Simulation summary

r2SCAN on HSE06 geometries gives a zirconium atom occupying an aluminum lattice site paired with a boron atom occupying an aluminum lattice site (Zr_Al–B_Al) in wurtzite AlN (P6_3mc, #186) (charge -1, spin 1, about Cs symmetry, nucleus: N with 1 B at 1.45 Å, 2 Al at 1.91 Å and 1 Zr at 2.13 Å, 2.13 Å from the atom with the most spin) (remark: sensitive to the k-mesh; in a test radical the isotropic part was over 25% off the all-electron value) a ¹⁴N Fermi contact hyperfine constant of 12.4 MHz and an axial part b of the ¹⁴N hyperfine interaction (A∥ = a_iso + 2b) of 1.20 MHz.